PBEsol0 gives tetragonal B2AsN (P-4m2, #115) a volume of 9.3 Å³ per atom.

GGA-PBEsol gives trigonal ordered Ga0.5Al0.5As (P3m1, #156) a volume of 22.8 Å³ per atom.

SevenNet-l3i5 (machine-learned potential) gives tetragonal Ta8CoSi3 (P422, #89) a bulk modulus of 210 GPa.

optPBE-vdW predicts that orthorhombic Nb3Ru6In2Ga (Immm, #71) has a density of states within about 0.4 eV of the Fermi level of 0.268 states/eV per atom and an energy of mixing from NbRu2Ga and NbRu2In in the Fm-3m structure of 6.577 meV/atom.

r²SCAN predicts that orthorhombic BeZn4Se3Te2 (Imm2, #44) has a static dielectric constant of 9.8.

r²SCAN gives CdZnGeS4 (I-4) a mean electron effective mass of 0.23 electron masses.

HSE gives monoclinic IrAgCu3 (Cm, #8) (remark: without LO-TO splitting) a highest zone-center phonon frequency of 231 cm⁻¹.

GGA-PBEsol predicts that pseudobrookite Ga2TiO5 has a volume of 11.1 Å³ per atom.

HSE predicts that orthorhombic C3Si7 (Imm2, #44) has a density of states within about 0.2 eV of the Fermi level of 0.117 states/eV per atom.

r²SCAN gives hexagonal TiS (P-62m, #189) a density of 3.941 g/cm³, a mean distance to the nearest neighbour of 2.366 Å, a lattice constant a of 6.037 Å, a lattice constant c of 3.201 Å and a mean distance from the S site to its 5 nearest neighbours of 2.438 Å. Experiment gives TiS (hexagonal, P63/mmc) a density of 4.46 g/cm³ (theoretical density).

GGA-PBEsol gives tetragonal CaCuCN (P4/nmm, #129) a bulk modulus of 134 GPa.

r²SCAN gives trigonal Mg2CdO3 (P-3m1, #164) (at a pressure of 6 GPa) (remark: without LO-TO splitting) a highest zone-center phonon frequency of 628 cm⁻¹.

PBE0-1/3 gives tetragonal ordered ZnS0.8Te0.2 (I-4m2, #119) (remark: without LO-TO splitting) a highest zone-center phonon frequency of 329 cm⁻¹.

HSE gives tetragonal SrCuO2 (ε = +2.25% along [100], all other strain components zero) a density of states within about 0.2 eV of the Fermi level of 0.144 states/eV per atom, an energy relative to the unstrained cell of 4.845 meV/atom and a uniaxial stress, positive in tension of 5.032 GPa.

PET-OMat-S (machine-learned potential) gives tetragonal LaYMo2B2N2 (P4mm, #99) (remark: without LO-TO splitting) a highest zone-center phonon frequency of 1012 cm⁻¹.

PET-OMat-S (machine-learned potential) gives t-HfO2 (ε = +2% along [110], all other strain components zero) an energy relative to the unstrained cell of 6.318 meV/atom and a uniaxial stress, positive in tension of 8.907 GPa.

GGA-PBEsol predicts that monoclinic La2Co2RhNi (C2/m, #12) has a density of 9.555 g/cm³, a mean distance to the nearest neighbour of 2.682 Å, a lattice constant a of 8.911 Å, a lattice constant b of 5.001 Å, a lattice constant c of 5.238 Å and a β of the conventional cell of 123.9 °.

r²SCAN predicts that tetragonal AlB4N5 (I-4m2, #119) (under biaxial strain of -0.75% in the (001) plane) has an energy relative to the unstrained cell of 1.786 meV/atom and a mean in-plane stress, positive in tension of -5.767 GPa.

r²SCAN predicts that trigonal Cd2Hg4STe5 (P3m1, #156) (ε = +1.5% along [1-100], all other strain components zero) has a calculated band gap of 0.00 eV.

rVV10 gives trigonal Ti4S3Se3Te2 (P3m1, #156) a formation energy of -1.10 eV per atom.

GGA-PBEsol gives rhombohedral LaScAsTe (R3m, #160) a density of states within about 0.2 eV of the Fermi level of 0.675 states/eV per atom, a mean Fermi velocity of 2.947 10⁵ m/s, a shear modulus (Hill average) of 41.26 GPa, a Young's modulus (Hill average) of 103.8 GPa, an elastic constant C11 of 108.5 GPa and an elastic constant C12 of 44.44 GPa.

DFT-LDA gives cubic LiNbOsGe (F-43m, #216) a formation energy of -0.40 eV per atom.

r²SCAN predicts that monoclinic Ti2MoZr6N3 (C2/m, #12) (-2% [010] uniaxial strain) has a lattice constant a of 5.264 Å, a lattice constant b of 9.877 Å, a lattice constant c of 7.798 Å, a density of 6.465 g/cm³, a mean distance to the nearest neighbour of 2.127 Å and a shortest distance from Mo to its first shell of neighbours of 2.071 Å.

GGA-PBEsol gives rhombohedral CaHfO3 (R-3c, #167) a calculated band gap of 4.22 eV.

PBEsol+DMFT gives tetragonal Ba2SrRuO6 (I4/m, #87) (remark: not the ground state) a largest lasting moment of a d shell in the paramagnet of 1.394 μB, a largest instantaneous moment of a d shell of 2.072 μB and a mass enhancement of the quasiparticles of 2.201.

GGA-PBEsol predicts that orthorhombic PtGaAl2 (Cmcm, #63) has a volume of 16.4 Å³ per atom.

HSE gives orthorhombic NbMo2Al9 (Fmmm, #69) a calculated band gap of 0.00 eV.

PET-MAD-S 1.6 (machine-learned potential) predicts that SnGe7C4 (P3m1) (-0.5% uniaxial strain along [11-20]) has an energy relative to the unstrained cell of 0.196 meV/atom and a uniaxial stress, positive in tension of -0.872 GPa.

GGA-PBEsol gives PbSn2ZnS4 (Cm) a lowest optical phonon at the zone centre (negative if imaginary) of 48.69 cm⁻¹.

r²SCAN+SOC gives 9R-BaRuO3 (R-3m) (+1.6% uniaxial strain along [0001], other dimensions held) a calculated band gap of 0.00 eV.

r²SCAN predicts that NbNi8 (I4/mmm) has a density of 9.294 g/cm³, a mean distance to the nearest neighbour of 2.466 Å, a lattice constant a of 7.530 Å, a lattice constant c of 3.545 Å and a mean distance from the Nb site to its 12 nearest neighbours of 2.534 Å.

r²SCAN predicts that monoclinic Sc4SnO8 (C2/m, #12) has a mean distance from the Sn site to its 6 nearest neighbours of 2.084 Å.